First-principles data

| formula | space group | method | theoretical Eg [eV] |
|---|---|---|---|
| ordered Cs₀.₅K₀.₅CdP | C2/m | HISS | 1.32 |